Computed values

crystal & space group & case & expt. & theory & remark & energy of formation [eV/atom] \\
\hline
hexagonal tungsten disilicide & - & - & WSi2 (I4/mmm): formation enthalpy -92.885 kJ/mol & PET-OMat-S (machine-learned potential) & - & -0.26 \\
orthorhombic NbO$_{8}$V$_{2}$W & Imm2 & - & - & r²SCAN & doubtful: it includes the strain energy of another functional's geometry & -2.60 \\
Sr2ZrTiO6 & Fm-3m & - & - & LDA & - & -3.59 \\
orthorhombic NbO$_{8}$Ti$_{2}$Zr & C222 & - & - & r²SCAN & doubtful: it includes the strain energy of another functional's geometry & -3.24 \\
orthorhombic BiLaO$_{6}$Sc$_{2}$ & Pmm2 & - & - & PBEsol & - & -2.98 \\
trigonal Al$_{2}$As$_{6}$Ga$_{3}$Sc & P31m & - & - & PET-MAD-S 1.6 (machine-learned potential) & - & -0.56 \\
monoclinic AlIn$_{3}$N$_{6}$Sc$_{2}$ & Cm & - & - & r²SCAN & - & -0.89 \\
hexagonal titanium monosulfide & P$\bar{6}$m2 & - & TiS (P63/mmc): formation enthalpy -282.1 kJ/mol, or -1.462 eV/atom (298.15 K) & MACE-MPA-0 (machine-learned potential) & - & -1.44 \\
W2Re2S7Se & Pm & - & - & PBE+D3(BJ) & - & -0.63 \\
trigonal NTiW & P3m1 & - & - & PET-MAD-S 1.6 (machine-learned potential) & - & -0.86 \\
Mo$_{2}$S$_{3}$Se$_{3}$W & - & 2D form & - & PBEsol & - & -0.81 \\
BaSrHfZrO6 & P4/nmm & - & - & MACE-MPA-0+D3(BJ) (machine-learned potential) & - & -3.53 \\